Simulation summary

We ran r2SCAN+D3(BJ) on monoclinic AsP5 (Cm, No. 8) and found that its computed smallest direct gap is 0.388 eV.
We ran DFT-r2SCAN on a (10-10) slab of hexagonal UOs2 (P63/mmc, No. 194) (9.3 Å thick film) and found that its average nearest-neighbor distance is 2.544 Å, its film thickness (nucleus to nucleus) is 7.766 Å and its separation of the closest pair of atoms is 2.413 Å.
When a (11-20) slab of hexagonal Sr2Zn2GeSn (P-6m2, No. 187) (8.9 Å thick film) is calculated with DFT-HSE06, the computed smallest direct gap is 0.649 eV.
When a slab model of the (111) surface of TiRh3 (t ≈ 13 Å, outermost Rh atoms replaced with Zn) is calculated with DFT-PBEsol, the N(E) within ~0.2 eV of E_F is 0.661 states/eV per atom.
When the (110) surface of VW3Cr4 (P4/mmm) (6.3 Å film) is calculated with DFT-r2SCAN, the computed band gap E_g is 0.0 eV.
When a (1 0 0) slab of monoclinic Sc5SnTe5 (C2/m, No. 12) (12.2 Å thick film) is calculated with DFT-r2SCAN, the N(E) within ~0.2 eV of E_F is 0.416 states/eV per atom.
When a Ba substitutional on Sr (4-fold site) in orthorhombic Sr5Ag3 (Fmmm, No. 69) (1 of 20 replaced) is calculated with DFT-PBEsol, the substitution energy is 0.1 eV.
When monoclinic FeNb2S6 (Cm, No. 8) is calculated with vdW-DF-cx, the mean atomic volume is 18 A^3/atom.